First-principles data

* α-cristobalite SiO2(101) with 4.9 single silanols per nm², reaction Zr-O-H* + GaMe3 → Zr-O-GaMe2* + CH4 (next cycle's ligand exchange; following O-H* + ZrCl4 → O-ZrCl3* + HCl and then O-ZrCl3* + H2O → O-ZrCl2(OH)* + HCl and then O-ZrCl2(OH)* + H2O → O-ZrCl(OH)2* + HCl and then O-ZrCl(OH)2* + H2O → O-Zr(OH)3* + HCl; the grafted Zr is bonded to one O and one OH of the surface), 1.63 nm² cell: r2SCAN+rVV10 ε_HOMO of the starting slab relative to the vacuum level -7.67 eV, slab ε_LUMO referenced to the vacuum level (before reaction) -1.26 eV, change in the supercell dipole moment along the outward surface normal from the pre-reaction surface to the TS 0.01 e Å